Calculated properties

Calculations on tetragonal ordered Pb2Sn0.25Si0.25Ge0.5 in I4/mmm, tetragonal with PBEsol (remark: doubtful: it includes the strain energy of another functional's geometry) yield a ΔH_mix relative to Pb4SiGe (P4/mmm) and Pb4SnGe (P4/mmm) of 0.542 meV/atom.